Simulation summary

At the GGA-PBEsol level, a (0 1 0)-oriented surface of Nb2AsP (Imm2) (3.4 Å thick film) shows an electron affinity of 4.86 eV.